{"formula": "normal Si-O bond near the interface of a-Y2O3 on a-SiO2", "case": "0.7 Å into the amorphous SiO2 from interface 1, total charge 0, reaction: among the atoms of Si-O + a free H atom, a step that breaks Y-O, Y-O and Si-O and forms Y-O, Y-O, Y-O and O-H", "xc": "DFT (r2SCAN)", "remark": "one path at one site in one model; a more direct path may be much lower; an end point may not be fully relaxed; may include a change elsewhere in the stack; not checked against measurements", "energy of the transition state relative to the neutral site alone and a free H atom [eV]": 1.14}
{"formula": "O vacancy near the SiO2 interface on the polar faces of 4H-SiC (model 4)", "case": "3.3 Å into the amorphous SiO2 from interface 1, the Si face, (0001), of 4H-SiC against SiO2, total charge 0, reaction: Si-Si + a free H atom → Si• + H-Si, or a bridge of H", "xc": "hybrid DFT (HSE06)", "remark": "one path at one site in one model; may include a change elsewhere in the stack; not checked against measurements", "energy of the transition state relative to the neutral site alone and a free H atom [eV]": 0.06, "energy of the final state relative to the neutral site alone and a free H atom [eV]": -2.20}